Computed values

Pd3NiSe6 (R3), neutral Pd vacancy (site 3 of 3), 30-atom cell by DFT (r2SCAN) -> avg. 1NN radial relaxation around the defect (+ outward, − inward) -0.096 Å, largest displacement magnitude among host-lattice atoms 0.252 Å